| formula | space group | system | method | remark | result |
|---|---|---|---|---|---|
| AgAlTe₂ | #122 | lead substitutional on silver, substituted fraction x = 1/8 | DFT (r2SCAN) | - | substitution energy 1.8 eV |
| La₃MoO₆ | #148 | neutral oxygen vacancy (next to 1 Mo), calculated in a cell of 40 atoms | DFT (r2SCAN) | not the ground state | computed widest gap near the Fermi level 1.009 eV; computed gap between filled and empty levels 1.009 eV |
| LaCu₂F₈ | #97 | neutral copper vacancy, 33 atoms per supercell, pure elements as reference | hybrid DFT (HSE06) | doubtful: it includes the strain energy of another functional's geometry | formation energy 7.1 eV |
| Co₂NiAl₃ | #156 | (112̄0)-oriented surface, thickness t = 8.1 Å | EAM (force field) | - | surface energy 2.3 J/m² |
| CrAlSe3 | P21/m | sheet, 2 layers | rVV10 | - | ionization potential 5.7 eV |
| V₅Ru₂ | #12 | (1 0 0)-oriented surface, thickness t = 4.6 Å | BEEF-vdW | - | computed band gap 0.0 eV |
| In3Ga2P5 | I-4m2 | (100) surface, 8.0 Å film | v2-sregTM | - | computed smallest direct gap 1.502 eV |
| TlTaF₆ | #166 | neutral fluorine self-interstitial, calculated in a cell of 24 atoms | hybrid DFT (HSE06) | - | computed widest gap near the Fermi level 3.614 eV; computed gap between filled and empty levels 1.541 eV; net spin moment of the cell 1 μB; largest spin moment on one atom 0.555 μB |
| Ti₃MoN₂ | #12 | (1 0 0)-oriented surface, thickness t = 4.2 Å | DFT (r2SCAN) | - | surface energy 1.7 J/m² |
| fergusonite LuTaO₄ | #15 | manganese substitutional on lutetium, substituted fraction x = 1/4 | DFT (r2SCAN) | - | net spin moment of the cell 4 μB; largest spin moment on one atom 3.473 μB |
| TaVSi | #129 | - | PET-OMat-S (machine-learned potential) | - | elastic constant C44 109.1 GPa; Poisson's ratio (Hill average) 0.330 |
| BaMgS₂ | #59 | - | PET-OMat-S (machine-learned potential) | - | formation energy -1.7 eV per atom |